formula, space group, system, functional, remark, result
AuPdZr2, P4/mmm, "neutral Au-on-Pd antisite defect, 32 atoms/cell", r²SCAN, -, density of states within about 0.4 eV of the Fermi level 0.962 states/eV per atom
Ga2Mg6Pt, P-62m, -, TASK, -, density of states within about 0.4 eV of the Fermi level 0.315 states/eV per atom
NbRh2Ru4Ta, P4/mmm, -, optB88-vdW, -, density of states within about 0.4 eV of the Fermi level 0.959 states/eV per atom
HfMn2Pt9, P4/mmm, "neutral Pt vacancy (site 4 of 4), 24-atom cell", HISS, -, density of states within about 0.4 eV of the Fermi level 0.376 states/eV per atom; spin polarisation near the Fermi level 3.84 %; net spin moment of the cell 22.12 μB; largest spin moment on one atom 4.477 μB
Ag2AlCdTe4, C2, -, LDA, -, density of states within about 0.4 eV of the Fermi level 0.521 states/eV per atom
Hf5Si4, P-31m, "neutral interstitial O atom, 54 atoms/cell", TPSS, -, density of states within about 0.4 eV of the Fermi level 0.441 states/eV per atom
AgCu4Ge3La2, P-4m2, "Zn-on-Ge substitution (4-fold site), 1 in every 12 substituted", HSE, -, density of states within about 0.4 eV of the Fermi level 0.301 states/eV per atom
Ta3Ni2, I4/mmm, -, HSE, -, density of states within about 0.4 eV of the Fermi level 0.566 states/eV per atom
Al2CuPtRu2, Cmmm, "neutral missing Al atom, 24 atoms/cell", rev-vdW-DF2, -, density of states within about 0.4 eV of the Fermi level 0.935 states/eV per atom
BaP3Zn3, Pm-3n, "neutral missing P atom, 28 atoms/cell", r2SCAN+SOC, -, density of states within about 0.4 eV of the Fermi level 0.210 states/eV per atom
AlAsIn5N5, P1, "neutral interstitial O atom, 24 atoms/cell", mBEEF, -, density of states within about 0.4 eV of the Fermi level 0.057 states/eV per atom
Pt2B, P63/mmc, "Ga substituting for Pt, 1 in 16", HSE, -, density of states within about 0.4 eV of the Fermi level 0.311 states/eV per atom
BaAg3Te3, R-3, "neutral Ag vacancy, 28-atom cell", HISS, -, density of states within about 0.4 eV of the Fermi level 0.595 states/eV per atom
AlCoCu6, Pmmm, "Fe-on-Co substitution, 1 in every 4 substituted", GGA-PBEsol, -, density of states within about 0.4 eV of the Fermi level 0.529 states/eV per atom; spin polarisation near the Fermi level -2.51 %; net spin moment of the cell 0.997 μB; largest spin moment on one atom 2.544 μB
In3Sn, I4/mmm, "Ga-on-Sn substitution, 1 in every 8 substituted", HSE, doubtful, density of states within about 0.4 eV of the Fermi level 0.364 states/eV per atom
AlPd4ZnZr2, P-3m1, "Co-on-Pd substitution (next to 4 Pd, 3 Zn and 4 Zr), 1 in every 16 substituted", r²SCAN, -, density of states within about 0.4 eV of the Fermi level 0.547 states/eV per atom
Ag3AuCu, C2/c, -, GAM, "doubtful: the k-mesh, or the interpolation on it, may be too coarse", density of states within about 0.4 eV of the Fermi level 0.263 states/eV per atom
rhombohedral BaBiO3, R-3, "Ag-on-Bi substitution (site 1 of 2), 25% Ag doping", GGA-PBEsol, -, density of states within about 0.4 eV of the Fermi level 0.188 states/eV per atom
Cl2OOs, Immm, "N-on-O substitution, 1 in every 9 substituted", HSE06+D3(BJ), -, density of states within about 0.4 eV of the Fermi level 0.173 states/eV per atom
AgAl, P3m1, -, HSE, -, density of states within about 0.4 eV of the Fermi level 0.265 states/eV per atom
Cu4Nb4Si4Ta, I4/m, "Zn-on-Cu substitution, 1 in every 8 substituted", LDA, -, density of states within about 0.4 eV of the Fermi level 0.325 states/eV per atom
AlC2Ta2Zr, P6_3/mmc, "Hf-on-Zr substitution, 1 in every 8 substituted", HSE12s, -, density of states within about 0.4 eV of the Fermi level 0.243 states/eV per atom
Nb3Se4, P63/m, -, GGA-PBEsol, -, density of states within about 0.4 eV of the Fermi level 0.414 states/eV per atom
CdSiAs2, P-4m2, "B substituting for Si, 1 in 8", r²SCAN, -, density of states within about 0.4 eV of the Fermi level 0.237 states/eV per atom
InLi3Nb4Ru8, Pm-3m, -, GGA-PBEsol, -, density of states within about 0.4 eV of the Fermi level 0.809 states/eV per atom; energy of mixing from NbRu2Li and NbRu2In in the Fm-3m structure 28.46 meV/atom
Al3CoRu2, Fmmm, -, SCAN+rVV10, doubtful, density of states within about 0.4 eV of the Fermi level 0.549 states/eV per atom
GaO8Pt3, R-3m, "Si-on-Ga substitution, 1 in every 4 substituted", r2SCAN+rVV10, -, density of states within about 0.4 eV of the Fermi level 0.527 states/eV per atom
AgBa2IrN, P4/mmm, "neutral missing Ir atom, 30 atoms/cell", r²SCAN, -, density of states within about 0.4 eV of the Fermi level 0.460 states/eV per atom
Au6LaSi2, P4/mmm, -, GGA-PBEsol, -, density of states within about 0.4 eV of the Fermi level 0.335 states/eV per atom
GeSi3VW, Amm2, "Mo-on-W substitution, 1 in every 6 substituted", r²SCAN, -, density of states within about 0.4 eV of the Fermi level 0.317 states/eV per atom
AuCu3In, C2/c, "Pb substituting for In, 1 in 6", r²SCAN, -, density of states within about 0.4 eV of the Fermi level 0.271 states/eV per atom
Pd2SbSn4, R-3m, "neutral Sb-on-Pd antisite defect, 28 atoms/cell", GGA-PBEsol, -, density of states within about 0.4 eV of the Fermi level 0.429 states/eV per atom